Calculated properties

[r2SCAN with semicore states] amorphous InGaZnO4 (a-InGaZnO4), Ga atom (bonded to 4 O at 1.83 to 1.86 Å), undefected host, quenched structure no. 4 (remark: such values missed their lab check; a learned potential made the glass): ⁷¹Ga quadrupole coupling C_Q (eQV_zz/h) = 21.9 MHz